Calculated properties

At the scalar-relativistic r2SCAN level, a neutral Br atom interacting with a neutral Ta atom in vacuum (ΔE = E$_{pair}$ − ΣE_atom, lowest electronic state identified) (remark: not checked against measurements; lacks spin-orbit coupling, which matters here) shows an energy relative to the separated atoms at R = 1.1 Å of 131.0 eV, an energy relative to the separated atoms at R = 1.2 Å of 85.40 eV, an energy relative to the separated atoms at R = 1.3 Å of 54.77 eV, an energy relative to the separated atoms at R = 1.4 Å of 34.52 eV, an energy relative to the separated atoms at R = 1.5 Å of 21.10 eV and an energy relative to the separated atoms at R = 1.6 Å of 12.14 eV.